Within r2SCAN meta-GGA, Sr5PbNb36O96 [Pm] is found to have a mean atomic volume of 13.1 Å3/atom.

monoclinic Ta2Se2S [P2_1/m] was studied in r2SCAN meta-GGA, where its mean atomic volume equals 19.5 Å3/atom.